Calculated properties

F6 Rb3 W1 in P4/mnc, No. 128 by r2SCAN+U → mean Bader atomic volume of rubidium 26.8 Å3, mean Bader atomic volume of tungsten 13.9 Å3, mean Bader atomic volume of fluorine 17.0 Å3
Mg2 Nb2 O8 V1 in C2/c, No. 15 by r2SCAN+U → VB1–VB2 splitting in the spin channel of the VBM 0.03 eV
Ba2 K1 O12 Os3 in R$\bar{3}$m, No. 166 by r2SCAN meta-GGA → mean Bader charge on potassium atoms 0.87 e, mean Bader charge on barium atoms 1.68 e, mean Bader charge on osmium atoms 2.64 e, mean Bader charge on oxygen atoms -1.01 e
Cu2 Sc3 Zr1 in P4/mmm, No. 123 by r2SCAN meta-GGA → formation enthalpy -0.16 eV atom⁻¹
C$_{19}$H$_{11}$Cl$_2$MnN$_3$ in P$\bar{1}$, No. 2 by r2SCAN+rVV10 → electron effective mass at 2° from [101] 1.1 mₑ, electron effective mass at 18° from [1$\bar{1}$$\bar{1}$] 15 mₑ, electron effective mass at 6° from [110] 25 mₑ
Ba1 Mn1 Np1 O5 in C2/c, No. 15 by r2SCAN+U → electron density-of-states effective mass 1.5 mₑ, effective density of states at the conduction band edge at room temperature 4.8e+19 per cm³, energy separation to the next conduction band of the same spin 0.08 eV, separation between the spin-up and spin-down conduction band minima 0.38 eV, hole effective mass 2.6 mₑ, valence-band density-of-states effective mass 2.1 mₑ
FeNi2P in Pnma by r2SCAN meta-GGA → mean Bader charge on iron atoms 0.70 e, mean Bader charge on nickel atoms -0.03 e, mean Bader charge on phosphorus atoms -0.63 e
As2 Au3 Na2 Rb1 in R$\bar{3}$m, No. 166 by r2SCAN+rVV10 shifted to the HSE06 gap → calculated excess of the optical onset over the energy gap 0.05 eV, threshold energy for direct absorption of 10 per micrometer 1.34 eV, 589 nm absorption coefficient due to k-conserving transitions 45 per μm, ideal solar cell efficiency for a 0.5 μm thick absorber with direct absorption only 18.8 %